compound	space group	theory	DOS within ~0.2 eV of EF [states/eV per atom]
NbS2Se2Te2W2	P3m1, #156	HLE17	0.550